First-principles data

| Compound | Symmetry | Case | Functional | Remark | Result |
|---|---|---|---|---|---|
| Mg6AuGa(100) surface | #139 | 9.8 Å slab | AM05 | doubtful: it includes the strain energy of another functional's geometry | surface energy 0.78 J/m² |
| Ca4IrO6 | #167 | F dopant on an O site, on 1 of 24 sublattice sites | r2SCAN meta-GGA | - | net spin moment of the cell 3 μB; largest spin moment on one atom 0.480 μB |
| Y3CoAl3Sn2 | #157 | - | GGA-PBEsol | - | density of states within about 0.4 eV of the Fermi level 0.414 states/eV per atom |
| Ba2Ag2S2Se | C2/m | - | HSE06 hybrid DFT | - | volume 29.0 Å³ per atom |
| Ge2Si3(100) surface | #15 | 8.7 Å thick hydrogen-passivated film | HSE06 hybrid DFT | - | distance between the film's outermost nuclei other than H 7.860 Å; shortest distance between two atoms other than H 2.339 Å |
| K2Ag2GeS4(001) surface | #70 | 10.4 Å slab | GGA-PBEsol | - | ionization potential 4.92 eV |
| VCr2Mn(100) surface | #139 | 8.0 Å slab | r²SCAN-L | doubtful: it includes the strain energy of another functional's geometry | surface energy 3.19 J/m² |
| MgYAu2 | #225 | In dopant on an Au site, on 1 of 16 sublattice sites | rVV10 | - | density of states within about 0.4 eV of the Fermi level 0.527 states/eV per atom |
| Fe2PdAl2B2(100) surface | #65 | 7.2 Å slab | r²SCAN+rVV10 | - | work function 4.48 eV |
| Ti2MoGe6(001) surface | #21 | 20.1 Å slab | rMS-RPBEl | - | work function 3.80 eV |
| Ti2WAl | Fm-3m | neutral Al-on-W antisite, 32-atom cell | HSE06 hybrid DFT | - | density of states within about 0.4 eV of the Fermi level 0.407 states/eV per atom |
| ScPdNi4 | #216 | neutral vacant Sc site, calculated in a cell of 24 atoms | HISS | - | density of states within about 0.4 eV of the Fermi level 0.642 states/eV per atom |
| In2SeS | #44 | - | mTASK | - | hole mass (harmonic mean over directions) 0.424 m_e |
| Heusler MnCo2Ge | - | Sn dopant on a Mn site, on 1 of 8 sublattice sites | BEEF-vdW | - | density of states within about 0.4 eV of the Fermi level 0.363 states/eV per atom; spin polarisation near the Fermi level 66.10 %; net spin moment of the cell 37 μB; largest spin moment on one atom 3.124 μB |
| BaMg2Au | #160 | - | HISS | - | calculated band gap 0.00 eV |
| MgAl2Se2Te2 | #5 | - | PET-OMat-S+D3(BJ) (machine-learned potential) | - | shear modulus (Hill average) 17.34 GPa; Young's modulus (Hill average) 44.45 GPa; highest zone-centre vibration of the computed cell 356.4 cm⁻¹; Poisson's ratio (Hill average) 0.282; longitudinal speed of sound in a polycrystal 3.706 km/s; transverse speed of sound in a polycrystal 2.044 km/s |
| HfTi2SiC4 | #156 | - | GGA-PBEsol | - | energy of formation -0.16 eV per atom |
| BaScAu | #129 | - | MACE-MPA-0 (machine-learned potential) | - | volume 30.9 Å³ per atom |
| Rh2PtCuAl8 | C222 | neutral Al-on-Cu antisite, 48-atom cell, from the pure elements | GGA-PBEsol | doubtful | defect formation energy 0.59 eV |
| TaV2Fe3 | #123 | - | mBEEF | doubtful: it includes the strain energy of another functional's geometry | energy of formation -0.09 eV per atom |
| PtGeS2Se | #12 | neutral Ge-on-Se antisite defect, calculated in a cell of 30 atoms | HSE03 | - | calculated widest gap near the Fermi level 1.493 eV; calculated gap between filled and empty levels 1.493 eV |
| U2N2Te | P-3m1 | neutral N vacancy, 30-atom cell, from the pure elements | BEEF-vdW | doubtful: it includes the strain energy of another functional's geometry | defect formation energy 3.41 eV |
| B1 ZrC | - | Sc dopant on a Zr site, on 1 of 16 sublattice sites | GGA-PBEsol | - | density of states within about 0.4 eV of the Fermi level 0.171 states/eV per atom |
| Mo3Al2C | #213 | P dopant on a C site, on 1 of 4 sublattice sites | GGA-PBEsol | - | density of states within about 0.4 eV of the Fermi level 0.670 states/eV per atom |